Simulation summary

GGA-PBEsol predicts that the (100) facet of SnTa₈ in I4/mmm, tetragonal (thickness t = 9.8 Å) has a work function of 4.11 eV.
HSEsol predicts that the (100) facet of N₄NbZr₄ in I4/m, tetragonal (thickness t = 14.1 Å) has a work function of 2.50 eV.
GGA-PBEsol gives the (010) facet of Al₅HfRh₆ in Cmmm, orthorhombic (thickness t = 12.6 Å) a work function of 4.97 eV.
HSE gives the (100) facet of AlGa₃La in I4mm, tetragonal (thickness t = 6.7 Å) a work function of 4.02 eV.
optPBE-vdW gives the (110) surface of Ta2Ni3 in P4/nmm (4.4 Å film) a work function of 4.67 eV.
GGA-PBEsol predicts that the (001) facet of B31 nickel monosilicide (thickness t = 13.8 Å) has a work function of 4.48 eV. As measured, NiSi (Pnma) has a work function of 4.7 eV.
GGA-PBEsol predicts that the (110) facet of AlCo₂Ir in P4/mmm, tetragonal (thickness t = 9.2 Å) has a work function of 5.02 eV.
HSE predicts that the (101̄0) facet of AuPdSb₂ in P3̄m1, trigonal (thickness t = 7.4 Å) (remark: doubtful) has a work function of 4.84 eV.
HSE predicts that a (0001) film of VSn2 (about 7 Å thick, with Ge for the outermost Sn) (remark: doubtful: the run may have ended in a false, metastable or unconverged electronic or spin state) has a work function of 4.70 eV.
r²SCAN gives the (110) facet of AgAl₅Ti₄ in P4/mmm, tetragonal (thickness t = 8.0 Å) a work function of 4.21 eV.
GGA-PBEsol predicts that the (100) facet of Au₂GaSrZn in I4̄m2, tetragonal (thickness t = 12.9 Å) has a work function of 3.67 eV.
r²SCAN predicts that the (101̄1) facet of AgPt₄ in R3̄m, rhombohedral (thickness t = 7.2 Å) has a work function of 5.52 eV.
r²SCAN predicts that the (001) facet of C₂TcU in Pnma, orthorhombic (thickness t = 5.5 Å) has a work function of 4.81 eV.
GGA-PBEsol gives the (001) facet of GeHf in Cmcm, orthorhombic (thickness t = 9.6 Å) a work function of 3.67 eV.
GGA-PBEsol gives the (111) facet of BRh₆Ti₂ in Fm3̄m, cubic (thickness t = 9.0 Å) a work function of 5.27 eV.
GGA-PBEsol predicts that the (010) facet of CuLa₃Pt in C2/m, monoclinic (thickness t = 4.0 Å) has a work function of 2.67 eV.
r²SCAN+rVV10 predicts that the (010) facet of La₂NiSb in Pnma, orthorhombic (thickness t = 11.2 Å) has a work function of 3.19 eV.
optB86b-vdW predicts that the (100) facet of LaNNiSi in P4/nmm, tetragonal (thickness t = 7.6 Å) has a work function of 3.18 eV.
HSE gives a thin film exposing the (100) face of Bi₂Nb₄Si (roughly 10 angstroms thick, using the ordered phase's crystallographic axes, outermost niobium atoms replaced by vanadium) (remark: doubtful) a work function of 4.64 eV.
r²SCAN+D3(BJ)+SOC predicts that the (110) surface of Mg2YAg in F-43m (5.0 Å film) has a work function of 3.54 eV.
HISS+SOC gives a (010) film of Y2ScRh3 (about 14 Å thick ({110} on the underlying cubic axes), with Ir for the outermost Rh) a work function of 3.48 eV.
r²SCAN gives the (100) facet of ditantalum silicide in Pnma, orthorhombic (thickness t = 10.1 Å) a work function of 3.76 eV.
GGA-PBEsol predicts that a neutral copper monovacancy in a sheet of Cl₆Cu₂Mo (cell size N_atoms = 36) (remark: doubtful) has a work function of 5.68 eV.
optB88-vdW predicts that the (110) facet of Ba₄Mg₅Y in P4/mmm, tetragonal (thickness t = 5.8 Å) has a work function of 1.31 eV.
HSE gives the (111) surface of Y6Al2N in Fm-3m (11.0 Å film) a work function of 3.54 eV.
r²SCAN gives a thin film exposing the (110) face of tin monoarsenide (t ≈ 12 Å, outermost Sn atoms replaced with Ge) a work function of 4.94 eV.
r²SCAN+rVV10 predicts that the (110) surface of TaNbCo in Fmmm (6.4 Å film) has a work function of 4.30 eV.
r²SCAN+SOC predicts that the (110) facet of AlNb₃Ru₄ in P4/mmm, tetragonal (thickness t = 10.8 Å) has a work function of 4.39 eV.
GGA-PBEsol predicts that the (101̄0) facet of Cu₂GaRuSc₄ in R3̄m, rhombohedral (thickness t = 5.3 Å) has a work function of 3.47 eV.
r²SCAN predicts that the (112̄0) facet of GePdTi in P6̄m2, hexagonal (thickness t = 6.4 Å) has a work function of 4.37 eV.
GGA-PBEsol predicts that the (110) surface of Ta5WRu4 in P4/mmm (4.5 Å film) has a work function of 4.52 eV.
MS-B86bl gives a two-dimensional structure of NbSeTe in R3m, rhombohedral (number of layers: 3) (remark: doubtful) a work function of 5.23 eV.